Computed values

According to r²SCAN, Zn2NiCo [Cmmm, No. 65] has a cobalt 3d density of states at the Fermi energy per eV per cobalt atom of 0.40, a nickel 3d density of states at the Fermi energy per eV per nickel atom of 0.44 and a zinc 3d density of states at the Fermi energy per eV per zinc atom of 0.009.
According to r²SCAN, Ag4GeP10 [R3m] has a bare Drude plasma energy of 1.48 eV, a lowest of the three principal unscreened plasma energies of 1.28 eV, a ħω of the lowest plasmon of 17.53 eV, a threshold photon energy ħω_ib for interband absorption of 0.48 eV, a solar absorptance at zero transmittance of 63 % and a light transmittance τv of a 10 nm layer of 39 %.
According to r2SCAN+rVV10, Bi2Sn2Au3 [C2/m, No. 12] has an average QTAIM atomic volume of Au of 24.5 Å3, an average QTAIM atomic volume of Sn of 24.7 Å3 and an average QTAIM atomic volume of Bi of 27.6 Å3.
At the r²SCAN level, SnCo2Y5 [I4/mcm, No. 140] shows an yttrium 4d density of states at the Fermi energy per eV per yttrium atom of 0.49, a cobalt 3d density of states at the Fermi energy per eV per cobalt atom of 0.20, a tin 5s density of states at the Fermi energy per eV per tin atom of 0.009 and a tin 5p density of states at the Fermi energy per eV per tin atom of 0.23.
At the r²SCAN level, La3Pd2Al9 [Immm] shows an interband imaginary permittivity ε″ at 3 eV of 13 and an interband imaginary permittivity ε″ at 5 eV of 8.9.
At the r²SCAN level, PbMgRbCs [Ama2, No. 40] shows an occupation n_6p per Pb atom of 4.0 and a VBM-referenced center of mass of the occupied Pb 6p partial DOS of -0.71 eV.
According to r²SCAN, SnMgCa [Pnma, No. 62] has a reflectance at 450 nm of 57 %, a reflectance at 550 nm of 59 %, a reflectance at 633 nm of 54 % and a reflectance at 650 nm of 54 %.
According to r²SCAN, RbCu4Se3 [P4/mmm] has an occupation n_4p per Rb atom of 6.0, a centroid of the occupied Rb 4p PDOS (EF = 0) of -11.66 eV, an occupation n_3d per Cu atom of 9.8, a centroid of the occupied Cu 3d PDOS (EF = 0) of -2.26 eV, an occupation n_4p per Se atom of 5.0 and a centroid of the occupied Se 4p PDOS (EF = 0) of -3.70 eV.
At the r2SCAN+rVV10 level, Pb2TlBrCl4 [C2/m, No. 12] shows a calculated E_gap of 3.12 eV.
According to r²SCAN, ordered Zr0.5Ti0.5Pt3 [P6_3/mmc, No. 194] has a calculated E_gap of 0.00 eV.
At the r2SCAN+rVV10 level, CuRe2N4H12O8 [P-1, No. 2] shows a first-neighbor distance r(N–H) of 1.02 Å, a first-neighbor distance r(Re–O) of 1.72 Å and a first-neighbor distance r(Cu–N) of 2.02 Å.
According to r2SCAN+rVV10, Cs2Y2UTe6 [C2/m] has a magnetization M of 0.00 μ_B/atom.